α-cristobalite SiO2(101) with 4.9 single silanols per nm², reaction O-AlH2(NEtMe2)* + H2O → O-AlH(OH)(NEtMe2)* + H2 (co-reactant's ligand exchange; following O-H* + AlH3(NEtMe2) → O-AlH2(NEtMe2)* + H2; the grafted Al is bonded to one O of the surface), 1.63 nm² cell
functional: transition-state theory on RPBE//r2SCAN+rVV10
remark: r2SCAN+rVV10 missed its lab check on barriers
log_10 k(300 °C) for barrier crossing by the adsorbed reactant (k in s⁻¹): 5.6
log_10 k(400 °C) for barrier crossing by the adsorbed reactant (k in s⁻¹): 6.5

(0001)-oriented beta-Si$_{3}$N$_{4}$ with surface concentrations of 6.0 NH$_{2}$/nm2 and 6.0 NH/nm2, reaction N-Zr(C5H5)(NH2)2* + NH3 → N-Zr(NH2)3* + CpH (co-reactant's ligand exchange; following N-H* + ZrCp(NMe2)3 → N-Zr(C5H5)(NMe2)2* + HNMe2 and then N-Zr(C5H5)(NMe2)2* + NH3 → N-Zr(C5H5)(NH2)(NMe2)* + HNMe2 and then N-Zr(C5H5)(NH2)(NMe2)* + NH3 → N-Zr(C5H5)(NH2)2* + HNMe2; the grafted Zr is bonded to one NH of the surface), simulation cell of area 1.50 nm²
functional: transition-state theory on rev-vdW-DF2//r2SCAN+rVV10
remark: r2SCAN+rVV10 missed its lab check on barriers; a higher saddle may lie on the way
log_10 k(300 °C) for barrier crossing by the adsorbed reactant (k in s⁻¹): -1.3
log_10 k(400 °C) for barrier crossing by the adsorbed reactant (k in s⁻¹): 1.1